DFT results

r²SCAN predicts that trigonal barium strontium zinc fluoride (Ba2Sr2Zn3F14) (P3, No. 143) has a volume of 14.4 Å³ per atom.